## CuF₆Sb [R3̄]
PBEsol results
net spin moment: 0.01 μB per atom